When the Pd5Ag7 (100) surface (C2/m, no. 12) (12.9 Å thick film) is calculated with r2SCAN meta-GGA, the electronic density of states near the Fermi level (within about 0.2 eV) is 0.381 states/eV per atom.
When the (11-20) surface of NiAgCu4Al2 (R3m) (10.3 Å film) is calculated with r2SCAN meta-GGA (remark: doubtful), the electronic density of states near the Fermi level (within about 0.2 eV) is 0.385 states/eV per atom.
When the ThCr2Si2-type SrRh2As2 (101) surface (19.1 Å thick film) is calculated with OFR2, the electronic density of states near the Fermi level (within about 0.2 eV) is 0.525 states/eV per atom.
We ran HSE06 hybrid DFT on a (0001) surface slab of NiCu2Al2 (around 10 Å in thickness, indices relative to the ordered structure's axes) and found that its electronic density of states near the Fermi level (within about 0.2 eV) is 0.388 states/eV per atom.